First-principles data

At the DFT (r2SCAN) level, polar o-HfO2 with 6.25% of the cations replaced by Ce ((001) film at +2% biaxial strain, one quasi-random Hf30Ce2O64 cell, uniform polarization reversal with the polar and spacer layers swapping roles) (remark: the same calculation in r2SCAN+rVV10 missed its lab check; real films switch at far lower fields) shows a forward intrinsic coercive field (maximum-slope estimate from the switching path) of 21.4 MV/cm and a backward-switching intrinsic Ec, from the steepest gradient of the energy–polarization path of 21.6 MV/cm.
According to DFT (LDA), Li and B co-doped wurtzite ZnO (16.7% and 16.7% of cation sites, respectively) (stress-free, one quasi-random Zn32Li8B8O48 cell, uniform polarization reversal through the layered hexagonal structure) (remark: the same calculation in r2SCAN+rVV10 missed its lab check; real films switch at far lower fields) has a forward intrinsic coercive field (maximum-slope estimate from the switching path) of 22.9 MV/cm and a backward-switching intrinsic Ec, from the steepest gradient of the energy–polarization path of 28.3 MV/cm.
According to r²SCAN+rVV10, Pca2_1 HfO2:Sc with 6.25% Sc on the cation sublattice and 1.56% compensating plus 1.56% uncompensated V_O on the O sublattice (stress-free, one quasi-random Hf30Sc2O62 cell, uniform polarization reversal with the polar and spacer layers swapping roles) (remark: this method missed its lab check; another path to the same state is lower; real films switch at far lower fields) has a forward intrinsic coercive field (maximum-slope estimate from the switching path) of 17.8 MV/cm and a backward-switching intrinsic Ec, from the steepest gradient of the energy–polarization path of 14.4 MV/cm.
At the DFT-PBEsol level, polar orthorhombic (Pca21) Hf0.5Zr0.5O2 with Mn on 3.12% of the cation sites and compensating vacancies on 1.56% of the O sites (stress-free, one quasi-random Zr16Hf15MnO63 cell, uniform polarization reversal through the tetragonal structure) (remark: the same calculation in r2SCAN+rVV10 missed its lab check; real films switch at far lower fields) shows a forward intrinsic coercive field (maximum-slope estimate from the switching path) of 11.2 MV/cm and a backward-switching intrinsic Ec, from the steepest gradient of the energy–polarization path of 10.0 MV/cm.
At the DFT (r2SCAN) level, Gd,F-codoped polar orthorhombic ZrO2 (Pca2₁) with Gd on 6.25% of cation sites and F on 3.12% of anion sites (stress-free, one quasi-random Zr30Gd2O62F2 cell, uniform polarization reversal through the tetragonal structure) (remark: the same calculation in r2SCAN+rVV10 missed its lab check; real films switch at far lower fields) shows a forward intrinsic coercive field (maximum-slope estimate from the switching path) of 8.7 MV/cm and a backward-switching intrinsic Ec, from the steepest gradient of the energy–polarization path of 8.4 MV/cm.
According to DFT-PBEsol, polar orthorhombic (Pca21) Hf0.5Zr0.5O2 with Sr on 3.12% of the cation sites and compensating vacancies on 1.56% of the O sites (stress-free, one quasi-random Zr16Hf15SrO63 cell, uniform polarization reversal through the tetragonal structure) (remark: the same calculation in r2SCAN+rVV10 missed its lab check; real films switch at far lower fields) has a forward intrinsic coercive field (maximum-slope estimate from the switching path) of 10.3 MV/cm and a backward-switching intrinsic Ec, from the steepest gradient of the energy–polarization path of 8.2 MV/cm.
According to DFT (LDA), Be-substituted polar orthorhombic HfO2 with Be on 6.25% of cation sites and 3.12% of the O sites vacant to compensate it (stress-free, one quasi-random Hf30Be2O62 cell, uniform polarization reversal through the tetragonal structure) (remark: the same calculation in r2SCAN+rVV10 missed its lab check; the tetragonal structure is distorted; real films switch at far lower fields) has a forward intrinsic coercive field (maximum-slope estimate from the switching path) of 37.3 MV/cm and a backward-switching intrinsic Ec, from the steepest gradient of the energy–polarization path of 13.5 MV/cm.
At the DFT (LDA) level, La- and Nb-codoped o-ZrO2 (Pca2₁), La at 6.25% and Nb at 6.25% of the cation sublattice (stress-free, one quasi-random Zr28La2Nb2O64 cell, uniform polarization reversal with oxygen crossing the cation planes, through Pbcm) (remark: the same calculation in r2SCAN+rVV10 missed its lab check; real films switch at far lower fields) shows a forward intrinsic coercive field (maximum-slope estimate from the switching path) of 14.2 MV/cm and a backward-switching intrinsic Ec, from the steepest gradient of the energy–polarization path of 13.9 MV/cm.